Compound; Symmetry; Functional; Formation energy [eV per atom]
NiAuIn; F-43m; PET-OMat-S (machine-learned potential); -0.07